Calculated properties

- Zr2Ti3Ir (R-3m): DFT-PBEsol lowest Γ-point phonon frequency excluding acoustic modes (imaginary reported as negative) 104.3 cm^-1
- Au1 Ta4 (I4/m), biaxial ε_∥ = -1%, (110) plane: PET-OMAD-S (machine-learned potential) lowest Γ-point phonon frequency excluding acoustic modes (imaginary reported as negative) 94.63 cm^-1
- Cu2 Ga1 In1 Se4 (I-4), under uniaxial strain of -1% in the [110] direction: DFT-r2SCAN atomic volume 23 Å^3/atom
- Ca3 Nb1 O9 Sn2 (P-3m1): DFT-PBEsol atomic volume 13 Å^3/atom
- In1 Rb1 S2 (R-3m): DFT-PBEsol static ε_r 13
- Li2 Y1 Zr1 (Fm-3m): r2SCAN+D3(BJ)-ATM enthalpy of formation 0.3 eV/atom
- Al4 Ge2 La3 (P-62m): DFT (LDA) theoretical E_gap 0.0 eV
- Au5 Ta1 (P4/mmm): EAM (force field) (remark: doubtful: it relaxed to a cell whose proportions differ from the given one's by over 8%; without LO-TO splitting) highest Γ-point phonon frequency 123 cm^-1
- Mo1 S1 Te1 (Cm): rVV10 atomic volume 23 Å^3/atom
- Bi2 O1 Se2 (Cmc2_1): DFT-PBEsol effective mass of electrons 0.29 m_0
- ordered W0.5Mo0.5S2 (Amm2): r2SCAN+D3(BJ) lowest Γ-point phonon frequency excluding acoustic modes (imaginary reported as negative) 150.7 cm^-1
- TiNb2Mo3 (P4/mmm): DFT-PBEsol bulk resistivity at room temperature 12 μΩ·cm
- SnCSi3 (Cm): LAK (remark: doubtful: it includes the strain energy of another functional's geometry) mixing energy relative to Sn2Si3 and C2Si3 in the Cm structure -37.09 meV/atom
- CsCl-type rhodium aluminide, ε = +2% along [110], all other strain components zero: vdW-DF-cx electronic DOS in a window of about ±0.2 eV centered on the Fermi energy 0.347 states/eV per atom, avg. Fermi velocity v_F 4.928 10⁵ m/s, E_strain 5.430 meV/atom, applied uniaxial stress (σ > 0 for tension) 6.456 GPa
- Ag3VTe4 (P-43m): DFT-r2SCAN lattice parameter along the a axis 6.409 Å, mass per unit volume 5.583 g/cc, average nearest-neighbour interatomic distance 2.654 Å
- cadmium metaarsenate (P-31m): SCAN0 theoretical minimum direct energy gap 5.643 eV